Simulation summary

HSE gives LiBa3TeF5 (space group P4/nmm) a calculated band-gap energy of 3.49 eV.

r²SCAN gives MgZn2Be3S6 (space group Pna21) a Young's modulus of 111 GPa.

r²SCAN+rVV10 predicts that Na6Ag4Mg5Si5O20 (space group Pc) has an elastic shear modulus of 32 GPa and a Young's modulus of 86 GPa.

r²SCAN gives Ba4Sr5Mn8TiO27 (space group R-3m) an elastic shear modulus of 31 GPa and a Young's modulus of 86 GPa.

HSE gives Ca2CdO3 (space group C2/m) a calculated band-gap energy of 4.00 eV.

r²SCAN gives a (0 1 0)-oriented LuHf2Pt3Sn2Bi surface (space group Cmc2_1) a specific surface energy of 1.31 J m⁻².

r²SCAN gives OsSi (space group Pm-3m) a calculated band-gap energy of 0.00 eV. As measured, OsSi (P213) has a band gap of 0.34 eV (direct).

r²SCAN predicts that Ge3SiO8 (space group P2_1/c) has a heat of formation of -2.07 eV atom⁻¹.